Calculated properties

tetragonal Mn$_{2}$TiO$_{4}$ (#122); r²SCAN+U; crystallographic density D$_{x}$: 3.85 g cm⁻³; formation energy with respect to competing phases: 65 meV atom⁻¹ [measured: Mn2TiO4 (β, cubic spinel, Fd-3m): density = 4.49 g/cm³ (X-ray density)]
monoclinic Rb$_{2}$MgHfO$_{4}$ (#13); r2SCAN; crystallographic density D$_{x}$: 6.24 g cm⁻³; E$_{coh}$: 5.28 eV per atom
rhombohedral Li$_{2}$Yb$_{8}$O$_{9}$ (#166); r2SCAN; net magnetization: 0.00 μB per atom
rhombohedral LuSc$_{3}$O$_{6}$ (#146); HSE06; mean atomic volume: 12.1 Å³/atom